Q: What does PBEsol give for tetragonal Ba2Ni3Sb2O2 [I4/mmm, No. 139]?
A: The density is 7.017 g/cm³, the average distance from each atom to its closest neighbor is 2.361 angstrom, the length of lattice vector a is 4.054 angstrom, the unit-cell parameter c is 20.92 angstrom and the mean first-shell distance at the Ni site is 2.539 angstrom.

Q: What does r2SCAN give for hexagonal Nb2V3N5 [P-6m2, No. 187]?
A: The density is 7.131 g/cm³, the average distance from each atom to its closest neighbor is 2.111 angstrom, the length of lattice vector a is 2.834 angstrom, the unit-cell parameter c is 13.68 angstrom and the V-site bond length averaged over the 6 nearest neighbours is 2.089 angstrom.

Task: estimate the PBEsol result for tetragonal Ir6CoSi7 [P4/mmm, No. 123].
Answer: density 13.15 g/cm³, average distance from each atom to its closest neighbor 2.541 angstrom, length of lattice vector a 2.811 angstrom, unit-cell parameter c 22.52 angstrom and mean first-shell distance at the Ir site 2.654 angstrom

Q: What does r2SCAN give for Si2CGe [C2/m] (remark: doubtful: a label or description may not fit the structure that was computed)?
A: The density is 3.589 g/cm³ and the average distance from each atom to its closest neighbor is 2.101 angstrom.

Q: What does HSE06 give for cubic Cu4HF3 [Pm-3m, No. 221]?
A: The density is 5.814 g/cm³, the average distance from each atom to its closest neighbor is 2.234 angstrom, the length of lattice vector a is 4.468 angstrom and the Cu-site bond length averaged over the 6 nearest neighbours is 2.234 angstrom.

Task: estimate the r2SCAN result for trigonal ZrTaSiSn [P3m1, No. 156].
Answer: density 8.473 g/cm³, average distance from each atom to its closest neighbor 2.651 angstrom, length of lattice vector a 3.708 angstrom, unit-cell parameter c 27.58 angstrom and Si-site bond length averaged over the 6 nearest neighbours 2.569 angstrom

Q: What does r2SCAN+D3(BJ) give for monoclinic TiPtTe4 [P2/m, No. 10]?
A: The density is 7.767 g/cm³, the average distance from each atom to its closest neighbor is 2.719 angstrom, the length of lattice vector a is 6.049 angstrom, the cell parameter along the b axis is 3.941 angstrom, the unit-cell parameter c is 6.755 angstrom and the conventional unit cell angle β is 90.46 degrees.

Q: What does r2SCAN give for orthorhombic Ti2Pb3 [Fdd2, No. 43]?
A: The density is 10.04 g/cm³, the average distance from each atom to its closest neighbor is 2.894 angstrom, the length of lattice vector a is 13.04 angstrom, the cell parameter along the b axis is 13.63 angstrom, the unit-cell parameter c is 5.343 angstrom and the Pb-site bond length averaged over the 12 nearest neighbours is 3.296 angstrom.

Task: estimate the PBEsol result for tetragonal TaCoAg2Al4 [P4/mmm, No. 123].
Answer: density 7.702 g/cm³, average distance from each atom to its closest neighbor 2.725 angstrom, length of lattice vector a 3.908 angstrom, unit-cell parameter c 7.955 angstrom and Ag-site bond length averaged over the 12 nearest neighbours 2.832 angstrom

Q: What does r2SCAN give for monoclinic TaCu6Ni2 [C2/m, No. 12]?
A: The density is 10.49 g/cm³, the average distance from each atom to its closest neighbor is 2.501 angstrom, the length of lattice vector a is 8.391 angstrom, the cell parameter along the b axis is 3.520 angstrom, the unit-cell parameter c is 7.793 angstrom and the conventional unit cell angle β is 110.7 degrees.

Task: estimate the PBEsol result for cubic CaPb3 [Pm-3m, No. 221] ((001) in-plane biaxial strain of -2%).
Answer: density 9.697 g/cm³, average distance from each atom to its closest neighbor 3.372 angstrom, minimum first-shell distance around Pb 3.372 angstrom, maximum first-shell Pb–neighbour separation r_max 3.448 angstrom and strain perpendicular to the (001) plane 2.382 %

Task: estimate the PBEsol result for tetragonal Cr5Mo4Fe [P4/mmm, No. 123].
Answer: density 9.015 g/cm³, average distance from each atom to its closest neighbor 2.549 angstrom, length of lattice vector a 2.973 angstrom, unit-cell parameter c 14.58 angstrom and mean first-shell distance at the Cr site 2.642 angstrom

Task: estimate the r2SCAN result for Ti2NiAl3 [R-3m].
Answer: density 4.429 g/cm³, average distance from each atom to its closest neighbor 2.587 angstrom, length of lattice vector a 5.098 angstrom, unit-cell parameter c 11.76 angstrom and Ti-site bond length averaged over the 16 nearest neighbours 2.964 angstrom

Q: What does HSE06 give for InAl3As3Bi [Amm2]?
A: The density is 4.974 g/cm³, the average distance from each atom to its closest neighbor is 2.509 angstrom, the length of lattice vector a is 4.197 angstrom, the cell parameter along the b axis is 8.410 angstrom, the unit-cell parameter c is 11.91 angstrom and the Bi-site bond length averaged over the 4 nearest neighbours is 2.687 angstrom.

Q: What does r2SCAN give for monoclinic Ge3Si7 [Cm, No. 8]?
A: The density is 3.307 g/cm³, the average distance from each atom to its closest neighbor is 2.367 angstrom, the length of lattice vector a is 12.90 angstrom, the cell parameter along the b axis is 3.892 angstrom, the unit-cell parameter c is 9.527 angstrom and the conventional unit cell angle β is 119.5 degrees.

Q: What does HSE06 give for cubic NaCaTiBiO6 [F-43m, No. 216]?
A: The density is 5.524 g/cm³, the average distance from each atom to its closest neighbor is 2.115 angstrom, the length of lattice vector a is 7.938 angstrom and the Ca-site bond length averaged over the 12 nearest neighbours is 2.807 angstrom.

Q: What does r2SCAN give for Ca3Ag2Sn [P4/mmm]?
A: The density is 4.844 g/cm³, the average distance from each atom to its closest neighbor is 3.216 angstrom, the length of lattice vector a is 3.701 angstrom, the unit-cell parameter c is 11.38 angstrom and the Sn-site bond length averaged over the 8 nearest neighbours is 3.297 angstrom.

Task: estimate the HSE06 result for tetragonal Yb4Sb2O [I4/mmm, No. 139].
Answer: density 9.154 g/cm³, average distance from each atom to its closest neighbor 2.650 angstrom, length of lattice vector a 4.634 angstrom, unit-cell parameter c 16.08 angstrom and Sb-site bond length averaged over the 9 nearest neighbours 3.253 angstrom

Q: What does r2SCAN give for trigonal Al8P4As3Sb [P3m1, No. 156]?
A: The density is 3.182 g/cm³, the average distance from each atom to its closest neighbor is 2.412 angstrom, the length of lattice vector a is 3.973 angstrom, the unit-cell parameter c is 26.19 angstrom and the Al-site bond length averaged over the 4 nearest neighbours is 2.443 angstrom.

Task: estimate the PBEsol result for trigonal Ti3Ru4Pt2Al3 [P-3m1, No. 164].
Answer: density 10.09 g/cm³, average distance from each atom to its closest neighbor 2.562 angstrom, length of lattice vector a 4.294 angstrom, unit-cell parameter c 10.49 angstrom and Pt-site bond length averaged over the 8 nearest neighbours 2.668 angstrom

Task: estimate the r2SCAN result for trigonal Mg2SnTe3 [P-3m1, No. 164].
Answer: density 5.340 g/cm³, average distance from each atom to its closest neighbor 3.023 angstrom, length of lattice vector a 4.313 angstrom, unit-cell parameter c 10.62 angstrom and Mg-site bond length averaged over the 6 nearest neighbours 3.001 angstrom

Q: What does PBEsol give for hexagonal Li2NbVTe4 [P-6m2, No. 187]?
A: The density is 6.469 g/cm³, the average distance from each atom to its closest neighbor is 2.768 angstrom, the length of lattice vector a is 3.678 angstrom, the unit-cell parameter c is 14.64 angstrom and the Te-site bond length averaged over the 6 nearest neighbours is 2.805 angstrom.

Task: estimate the PBEsol result for hexagonal PuH3 [P63/mmc, No. 194].
Answer: density 10.73 g/cm³, average distance from each atom to its closest neighbor 2.069 angstrom, length of lattice vector a 3.674 angstrom, unit-cell parameter c 6.542 angstrom and mean first-shell distance at the H site 2.322 angstrom
Measurements on PuH3 (P63/mmc) find a density of 9.61 g/cm³ (PuH3 type, hexagonal, X-ray) and a = 3.78, c = 6.76 Å (PuH3 type, hexagonal).

Task: estimate the r2SCAN result for LiSeAsTe [Cm].
Answer: density 4.883 g/cm³, average distance from each atom to its closest neighbor 2.531 angstrom, length of lattice vector a 5.762 angstrom, cell parameter along the b axis 5.627 angstrom, unit-cell parameter c 6.072 angstrom and conventional unit cell angle β 94.89 degrees